Calculated properties

Q: What does transition-state theory on optB88-vdW//r2SCAN+rVV10 (no better than guessing on published processes) give for the initial uptake of (cyclopentadienyl)trimethoxohafnium after the inhibitor bis(dimethylamino)dimethylsilane (100 Pa; a layer with a one-molecule gap in each cell wherever it stays) on clean (0001) surface of ruthenium in comparison with amorphous HfO2 bearing 6.7 OH per square nanometer (p_precursor = 10 Pa) (remark: r2SCAN+rVV10 missed its lab check on sticking probabilities; first steps on ideal surfaces, not a film's selectivity; one patch of a glass that a learned potential made; this approach missed its lab check on selectivity; uptake on HfO2 may be too high; uptake on Ru(0001) may be too high)?
A: The log10 of the Ru(0001)/HfO2 uptake rate ratio at 150 °C is -1.4, the log10 of the Ru(0001)/HfO2 uptake rate ratio at 250 °C is -3.1 and the log10 of the Ru(0001)/HfO2 uptake rate ratio at 350 °C is -4.1.